First-principles data

When a 2D form of BiSbSe<sub>3</sub> (two layers, parallel, Se over Se) is calculated with HSE (remark: doubtful), the valence band maximum below the vacuum level is 5.84 eV.

We ran GGA-PBEsol on Ga<sub>2</sub>AlInN<sub>2</sub>As<sub>2</sub> [No. 156] (3 + 3 superlattice) and found that its V/N is 17.5 A^3/atom.

When WN [No. 194] is calculated with PW91, the density of states within about 0.4 eV of the Fermi energy is 0.429 states/eV per atom.

We ran MACE-MPA-0 (machine-learned potential) on Na<sub>4</sub>SiGeO<sub>6</sub> [No. 8] (1 + 1 superlattice) and found that its elastic Debye temperature θ<sub>D</sub> is 450.9 K.